Calculated properties

Crystal  Space group  Method  Remark  Theoretical band gap [eV]  experiment
M-fergusonite dysprosium tantalate  -  hybrid DFT (HSE06)  4f levels left out  5.7  -
orthorhombic silver chromate  Pnma  hybrid DFT (HSE06)  -  2.5  band gap = 1.75 eV
rhombohedral Sr₄HfO₆  R3̄c  r2SCAN0  -  6.5  -
rhombohedral LuSc₁₅W₁₆N₄₈  R3  r2SCANh  -  2.4  -